Computed values

| crystal | space group | case | functional | remark | electron effective mass [mₑ] |
|---|---|---|---|---|---|
| ordered Cs0.25K0.75NaSe | P-43m | - | r²SCAN | - | 0.31 |
| SnHfGeSiO8 | Pm | - | LDA | - | 0.33 |
| α-GeS | - | freestanding sheet, layer number N = 1 | rev-vdW-DF2 | doubtful | 0.78 |
| Sn3ZnO4 (tin zinc oxide) | Amm2 | freestanding sheet, layer number N = 1 | PBE+D3 | - | 0.66 |
| ordered SnSe1.75S0.25 | P1 | - | PBEsol | - | 0.17 |
| AlSe (aluminum selenide) | C2/m | freestanding sheet, layer count 2 | GLLB-SC | - | 0.39 |
| WMoS2Se2 | Cm | sheet, 2 layers | PBE+D3(BJ) | doubtful | 0.54 |
| ordered HgAl1.5In0.5Te4 | C2 | - | PBE+D3(BJ) | - | 0.19 |